Task: estimate the DFT (r2SCAN) result for Sr3Al2N4 (space group C2/c).
Answer: ΔE(VB1–VB2) 0.04 eV

Q: What does DFT (r2SCAN) give for BaCsHO4Si (space group P2_1, no. 4)?
A: The ΔE(VB1–VB2) is 0.00 eV.

Task: estimate the r2SCAN+rVV10 result for C14H14CdN2O5 (space group P-1, no. 2).
Answer: ΔE(VB1–VB2) 0.00 eV

Q: What does r2SCAN+rVV10 give for AtCl2Fr (space group R-3m, no. 166)?
A: The ΔE(VB1–VB2) is 0.26 eV.

Task: estimate the r2SCAN+rVV10 result for Cs2I5PaSe (space group I4mm, no. 107).
Answer: ΔE(VB1–VB2) 0.00 eV

Q: What does DFT (r2SCAN) give for F6LiMgSc (space group P4_2nm, no. 102)?
A: The ΔE(VB1–VB2) is 0.07 eV.

Q: What does r2SCAN+rVV10 give for SnS2 (space group R-3m)?
A: The ΔE(VB1–VB2) is 0.00 eV.

Task: estimate the DFT (r2SCAN) result for AgBa2H6Li (space group Fm-3m, no. 225).
Answer: ΔE(VB1–VB2) 2.22 eV

Q: What does r2SCAN+rVV10 give for Po2RbSc (space group R-3m, no. 166)?
A: The ΔE(VB1–VB2) is 0.00 eV.

Q: What does r2SCAN+rVV10 give for CsCuSe4 (space group P2_12_12_1, no. 19)?
A: The ΔE(VB1–VB2) is 0.00 eV.

Task: estimate the DFT (r2SCAN) result for AgZrO(AsO4) (space group C2/c).
Answer: ΔE(VB1–VB2) 0.05 eV

Q: What does DFT (r2SCAN) give for Ca2K3NbO6 (space group C2/m, no. 12)?
A: The ΔE(VB1–VB2) is 0.00 eV.